1. Si vacancy on the Si-terminated (011) surface of MnP-type IrSi, unreconstructed surface, lowest-energy termination: r²SCAN (remark: this method missed its lab check on pure metals' adatoms; the perfect crystal would probably distort at 0 K; the crystal distorts easily, so it may depend on the cell; may not be converged with the cell's size) activation energy for diffusion perpendicular to [100] (formation + migration), stoichiometric crystal at 300 °C 2.64 eV